Calculated properties

* LiAg2PdCl6 in P1, no. 1: r2SCAN meta-GGA ΔH_f -0.88 eV/atom
* C2H4LiO5P in P21/c, no. 14: r2SCAN+rVV10 ΔH_f -1.36 eV/atom
* Y6Rh5Cu in Cmmm, no. 65: r2SCAN meta-GGA ΔH_f -0.77 eV/atom
* UFe2Ge2 in I4/mmm: r2SCAN meta-GGA ΔH_f -0.27 eV/atom
* Ba2AuZn5 in Cmcm, no. 63: r2SCAN meta-GGA ΔH_f -0.31 eV/atom
* Sr2In4Ga3Al in P-4m2, no. 115: r2SCAN meta-GGA ΔH_f -0.39 eV/atom
* Y5Mg4Hf in P4/mmm: r2SCAN meta-GGA ΔH_f -0.03 eV/atom
* Mg30AlVO32 in P4/mmm, no. 123: r2SCAN+U ΔH_f -2.97 eV/atom
* Ca2Ni3RhGe4 in P-4m2, no. 115: r2SCAN meta-GGA ΔH_f -0.61 eV/atom
* (NH4)3P3O6N3H3·H2O in P21: r2SCAN+rVV10 ΔH_f -1.00 eV/atom
* NaCePuCl6 in P42nm, no. 102: r2SCAN+U ΔH_f -2.41 eV/atom
* CdMnPa2O8 in C2, no. 5: r2SCAN meta-GGA ΔH_f -2.89 eV/atom
* strontium peroxide (SrO2) in Pnma, no. 62: r2SCAN meta-GGA ΔH_f -2.08 eV/atom; vs experimental value: SrO2 (I4/mmm): formation enthalpy -641.42 kJ/mol (298 K)
* VCr2B4 in Immm, no. 71: r2SCAN meta-GGA ΔH_f -0.58 eV/atom
* C11H14N4O9 in P21, no. 4: r2SCAN+rVV10 ΔH_f -0.32 eV/atom
* Y2Rh3CuGa4 in P-4m2, no. 115: r2SCAN meta-GGA ΔH_f -0.74 eV/atom
* HfCu4ZnAl2 in R-3m, no. 166: r2SCAN meta-GGA ΔH_f -0.23 eV/atom
* SrCuAg in I-4m2: r2SCAN meta-GGA ΔH_f -0.13 eV/atom
* Tl3Sm2DyS6 in C2/m: r2SCAN+rVV10 ΔH_f -1.72 eV/atom
* Cs3LiF4 in C2/m, no. 12: r2SCAN meta-GGA ΔH_f -2.93 eV/atom
* K5BaZrAs4 in Cc, no. 9: r2SCAN+rVV10 ΔH_f -0.82 eV/atom
* MgPt6Bi in P4/mmm, no. 123: r2SCAN meta-GGA ΔH_f -0.36 eV/atom
* TaVW4Mo2 in P-4m2: r2SCAN meta-GGA ΔH_f -0.10 eV/atom
* Ba4Mg6F19 in I23, no. 197: r2SCAN meta-GGA ΔH_f -3.87 eV/atom